AM05+SOC predicts that Y2LaSi6 in P6/mmm (remark: doubtful: it includes the strain energy of another functional's geometry) has a formation energy of -0.65 eV/atom.
MACE-MPA-0 (machine-learned potential) predicts that intermetallic Mg2CoSn in P6_3/mmc has a lowest optical phonon at the zone centre (negative if imaginary) of 80.66 cm⁻¹.
MACE-MPA-0 (machine-learned potential) predicts that barium lanthanum copper oxide (BaLaCuO4) in I4mm has a shear modulus (Hill average) of 46.11 GPa, a Young's modulus (Hill average) of 118.1 GPa, an elastic constant C11 of 190.8 GPa, an elastic constant C12 of 61.03 GPa, an elastic constant C13 of 68.61 GPa and an elastic constant C33 of 87.90 GPa.
DFT-LDA gives scandium palladium silicide (ScPdSi) in P6_3/mmc (remark: doubtful: it includes the strain energy of another functional's geometry) a formation energy of -0.97 eV/atom.
PET-OMAD-S (machine-learned potential) gives SnGeSeTe in R3m a formation energy of -0.26 eV/atom.
vdW-DF-C09 gives intermetallic Ti2VRh9 in P-3m1 (remark: doubtful: it includes the strain energy of another functional's geometry) an energy of mixing from TiRh3 and VRh3 in the Pm-3m structure of -6.936 meV/atom.
r2SCAN meta-GGA predicts that tellurium in Pm-3m has a density of states within about 0.2 eV of the Fermi level of 0.562 states/eV per atom, a mean Fermi velocity of 15.66 10⁵ m/s and an energy relative to the P3121 structure of 77.85 meV/atom.
DFT (PBEsol) gives GaInPSb in Pmm2 (uniaxial ε_[100] = +3%, ε⊥ = 0) a calculated band gap of 0.00 eV.